DFT results

We ran HSE06 hybrid DFT on orthorhombic Ca2GeNb2Sn (space group Cmcm) and found that its theoretical electronic band gap is 0.00 eV.
When tetragonal Ga2SnTe (space group I-42d) (+3% uniaxial deformation along [100]) is calculated with vdW-DF2, the theoretical electronic band gap is 0.00 eV.